Computed values

At the r2SCAN level, interstitial H in MgZrAs2 in I41/amd shows a binding energy (BE) of one additional H atom of -1.08 eV, a partial atomic volume of a single added H atom of 2.6 Å³ and a change in total magnetic moment of the cell on adding one H atom of 0.00 μB.

According to r2SCAN, hydrogen at an interstitial site in TiZrSc₂N₄ in I4/mmm has a binding energy (BE) of one additional H atom of -1.71 eV, a partial atomic volume of a single added H atom of 3.4 Å³ and a change in total magnetic moment of the cell on adding one H atom of 0.30 μB.

At the r2SCAN level, hydrogen at an interstitial site in C14 Laves phase Mg₂Ba shows a binding energy (BE) of one additional H atom of 0.37 eV, a partial atomic volume of a single added H atom of 0.3 Å³ and a change in total magnetic moment of the cell on adding one H atom of 0.00 μB.

At the r2SCAN level, hydrogen at an interstitial site in Cu₄LuLa in P6/mmm shows a binding energy (BE) of one additional H atom of 0.44 eV, a partial atomic volume of a single added H atom of 3.0 Å³ and a change in total magnetic moment of the cell on adding one H atom of 0.00 μB.

According to r2SCAN, hydrogen at an interstitial site in ZnNiGd in P-62m has a binding energy (BE) of one additional H atom of 0.50 eV, a partial atomic volume of a single added H atom of 3.8 Å³ and a change in total magnetic moment of the cell on adding one H atom of 0.18 μB.

According to r2SCAN, hydrogen at an interstitial site in Zr₂MgN₃ in Immm has a binding energy (BE) of one additional H atom of -1.46 eV, a partial atomic volume of a single added H atom of 4.5 Å³ and a change in total magnetic moment of the cell on adding one H atom of 0.00 μB.

According to r2SCAN, interstitial H in WRe2AlSi in I4mm has a binding energy (BE) of one additional H atom of -1.06 eV, a partial atomic volume of a single added H atom of 2.5 Å³ and a change in total magnetic moment of the cell on adding one H atom of 0.00 μB.

At the r2SCAN level, hydrogen at an interstitial site in Gd₂C₃N₆ in C2/m shows a binding energy (BE) of one additional H atom of -1.65 eV, a partial atomic volume of a single added H atom of 1.7 Å³ and a change in total magnetic moment of the cell on adding one H atom of 0.02 μB.